We ran r²SCAN+rVV10 on Nb3S7TeW in Pm (P = 4.5 GPa) and found that its calculated Eg is 0.00 eV.

When Zr8Pt4Zn3Hg in Immm (-1.5% biaxial strain in the (001) plane) is calculated with PBEsol, the density of states within about 0.4 eV of the Fermi energy is 0.989 states/eV per atom, the energy relative to the unstrained structure is 1.809 meV per atom and the average of the two in-plane principal stresses (tension taken as positive) is -1.202 GPa.